Calculated properties

GGA-PBEsol run on orthorhombic Ta2NbVO8 (space group C222) finished: ΔE_f = -2.63 eV/atom
r2SCAN+rVV10 run on B1 PbTe, neutral V_Pb defect, 32-atom cell (remark: doubtful: the moment doesn't fit the electron count, so bands are partly filled on this k-mesh) finished: M_tot per cell = 0.665 Bohr magnetons, largest atomic spin magnetic moment = 0.038 Bohr magnetons
r²SCAN run on trigonal KAlMo2O8 (space group P-3m1), (10-10) face, 4.9 Å film finished: VBM depth below vacuum = 6.49 eV
BLYP run on monoclinic InAl5N6 (space group Cm), neutral V_N defect (site 3 of 6), 36-atom cell (remark: doubtful) finished: M_tot per cell = 0.423 Bohr magnetons, largest atomic spin magnetic moment = 0.104 Bohr magnetons
r²SCAN run on monoclinic LaTaO4 (space group C2/c), neutral V_La defect, 24-atom cell finished: M_tot per cell = 3 Bohr magnetons, largest atomic spin magnetic moment = 0.507 Bohr magnetons
r²SCAN run on trigonal GaAl2PAs2 (space group P3m1), neutral V_Ga defect, 24-atom cell, from the pure elements (remark: doubtful: it includes the strain energy of another functional's geometry) finished: defect formation energy = 3.96 eV
GGA-PBE run on brezinaite (Cr3S4), (001) face, 5.4 Å film finished: DOS within ~0.2 eV of E_F = 0.733 states/eV per atom, electron spin polarization in an energy window around E_F = 28.94 %, largest atomic spin magnetic moment = 2.188 Bohr magnetons
r2SCAN+D3(BJ) run on 4H hexagonal Ag, (0001) face, 16.4 Å film (remark: doubtful) finished: work function = 4.36 eV; vs experiment: Ag (fcc, Fm-3m): work function = 4.3 eV
GGA-PBE run on rhombohedral NbSTe (space group R3m), two-dimensional (2D) nanosheet, 3 layers finished: DOS within ~0.2 eV of E_F = 1.061 states/eV per atom
rev-vdW-DF2 run on monoclinic ordered Sb2Se1.5Te1.5 (space group Cm), two-dimensional (2D) nanosheet, 1 layer (remark: doubtful) finished: VBM depth below vacuum = 5.36 eV
GGA-PBEsol run on monoclinic ordered Ge0.25Si0.75O2 (space group P2/m) finished: Voigt–Reuss–Hill shear modulus = 185.7 GPa, aggregate Young's modulus Y (VRH) = 454.9 GPa
GGA-PBEsol run on rhombohedral TiHfCN (space group R3m), Mo_Hf defect, 1 in 7 finished: DOS within ~0.4 eV of E_F = 0.275 states/eV per atom
r²SCAN run on rhombohedral ordered Cd0.8Zn0.2Te (space group R3m) finished: conduction-band effective mass = 0.10 m₀
r2SCAN+rVV10 run on 1T-CrTe2, two-dimensional (2D) nanosheet, 2 layers finished: DOS within ~0.2 eV of E_F = 0.480 states/eV per atom, electron spin polarization in an energy window around E_F = 33.12 %, largest atomic spin magnetic moment = 3.012 Bohr magnetons
GGA-PBEsol run on rhombohedral Na2LiAgCl4 (space group R-3m) finished: mass per unit volume = 3.124 g/cm^3, mean distance to the closest neighbouring atom = 2.695 Å, lattice parameter along the a axis = 3.850 Å, c-axis lattice parameter = 37.59 Å, average distance from Li to its 6 nearest neighbors = 2.624 Å, average distance from Na to its 6 nearest neighbors = 2.769 Å
GGA-PBEsol run on rhombohedral V2AlGaO6 (space group R3) finished: net spin moment = 0.40 μ_B/atom
r2SCAN+D3(BJ) run on monoclinic BiSb3Se3Te3 (space group Cm), S_Te defect (site 3 of 3), 1 in 9 finished: substitutional energy = -0.14 eV
PBE+U run on rutile VO2 (space group P4_2/mnm) (remark: doubtful) finished: DOS within ~0.2 eV of E_F = 0.630 states/eV per atom
GGA-PBE run on cubic Mo3Al2C (space group P4_132) finished: DOS within ~0.4 eV of E_F = 0.659 states/eV per atom
PET-MAD-S 1.6 (machine-learned potential) run on trigonal TiWN (space group P3m1), (11-20) face, 7.5 Å film finished: surface energy σ = 3.04 J/m^2
GGA-PBEsol run on tetragonal Co2PtAl (space group I4/mmm), (100) face, 3.6 Å film finished: theoretical energy gap = 0.00 eV
GGA-PBEsol run on Fe3Ni2 (space group C2/m), (100) surface, 11.6 Å film finished: net spin moment = 1.89 μ_B/atom
optB88-vdW run on corundum-type Rh2O3, (0001) face, 6.9 Å film finished: surface energy σ = 1.63 J/m^2
PW91 run on YScSi2O7 (space group C2) finished: theoretical energy gap = 4.63 eV
GGA-PBEsol run on rhombohedral ordered Sn0.2Si0.8C (space group R3m), neutral V_C defect (site 2 of 5), 40-atom cell (remark: doubtful: the moment doesn't fit the electron count, so bands are partly filled on this k-mesh) finished: M_tot per cell = 1.127 Bohr magnetons, largest atomic spin magnetic moment = 0.174 Bohr magnetons
GGA-PBEsol run on rhombohedral YCu3Te3 (space group R-3), neutral V_Cu defect, 28-atom cell finished: avg. 1NN radial relaxation around the defect (+ outward, − inward) = -0.041 Å, max. displacement of host atoms = 0.250 Å
GGA-PBEsol run on monoclinic Cu3In2AlO6 (space group C2/m), (100) face, 15.2 Å film finished: mean distance to the closest neighbouring atom = 1.882 Å, film thickness measured between the outermost atomic centers = 13.56 Å, closest atom–atom distance = 1.784 Å
HSE06@PBE run on monoclinic HfZrSn2S8 (space group Pm), two-dimensional (2D) nanosheet, 2 layers finished: theoretical min. direct gap = 2.553 eV
TPSS run on triclinic ordered ZrBr3.5Cl0.5 (space group P1) (remark: doubtful: it includes the strain energy of another functional's geometry) finished: formation energy referenced to the P2/c phases of ZrCl4 and ZrBr4 = -0.129 meV/atom
GGA-PBEsol run on Na3BiO4 (space group P2/c), Zr substituting for Bi, 1 in 4 finished: M_tot per cell = 0.999 Bohr magnetons, largest atomic spin magnetic moment = 0.195 Bohr magnetons
r2SCAN+D3(BJ) run on baddeleyite-type HfO2, (001) face, 10.5 Å film finished: VBM depth below vacuum = 7.49 eV
HSE06@PBE run on orthorhombic SrSnO3 (space group Pnma), (001) face, 8.7 Å film finished: theoretical energy gap = 2.60 eV; vs experiment: bulk SrSnO3 (perovskite, Pnma): optical gap = 4.06 eV